Computed values

According to r2SCAN+rVV10, trigonal MoP3S2 (P-3m1) has a modulus of elasticity in shear of 33 GPa and an elastic modulus of 79 GPa.

At the HSE06 level, monoclinic Na2YCuSe3 (P21/m) shows a formation energy of -1.40 eV/atom.

At the r²SCAN level, tetragonal KNaCdTe2 (I-4m2) shows a formation energy of -0.95 eV/atom.

At the constrained RPA (on PBEsol's bands without spin) level, monoclinic Li6Cu2ZnO6 (C2/m) shows a cRPA Hubbard U for the frontier d bands of 3.4 eV, a cRPA U/W ratio of the frontier d bands of 3.50 and a ratio of the intersite electron-transfer energy cost to the hopping-induced orbital broadening of 4.41.

In experiments on TlY2Cl7 (phase not stated), the density is 3.77 g/cm³ (single crystal, 5% Ce-doped). According to HSE06, rhombohedral TlY2Cl7 (R3) has a calculated lowest direct bandgap of 5.63 eV, a ρ of 3.44 g/cm^3 and an energy relative to competing phases of 12 meV/atom.

At the r²SCAN level, tetragonal CoNiH2 (P4/mmm) shows a max. atomic moment of 1.60 μ_B, a net magnetization of 0.00 T, a magnitude of the spin polarisation of the Fermi-level density of states of 0.0 % and a lowest energy among non-FM spin configurations, referenced to FM of -42 meV per magnetic atom.

According to r²SCAN, tetragonal Zr2FeH2 (I4/mmm) has a formation energy of -0.37 eV/atom.

At the r²SCAN level, tetragonal Fe3Co2RhSi2 (P-4m2) shows a net spin moment of 1.38 μ_B/atom.

According to r²SCAN, ZrFe4P2 (P42/mnm) has a formation energy of -0.62 eV/atom.

According to r2SCAN+U, orthorhombic MgFeCl4 (Fdd2) has a net spin moment of 0.00 μ_B/atom.

According to r²SCAN, rhombohedral ThHf2N2 (R-3m) has a net spin moment of 0.00 μ_B/atom.

At the r2SCAN+U level, trigonal Li2MnTeO6 (P-31c) shows an average volume per atom of 10.3 Å³/atom.

At the r²SCAN level, monoclinic Rb2ZnGeTe4 (C2) shows an average volume per atom of 38.8 Å³/atom.

According to PBE, monoclinic Tm4NiGe3 (Cm) (remark: 4f levels left out) has a calculated band gap of 0.00 eV.

According to r²SCAN, KIr2Ga2 (I4/mmm) has a ρ of 9.79 g/cm^3, a cohesive energy (E_coh) of 4.36 eV/atom and a D(E_F) of 0.379 per eV per atom.

At the r2SCAN0 level, hexagonal K2LiAlF6 (P63mc) shows a net spin moment of 0.00 μ_B/atom.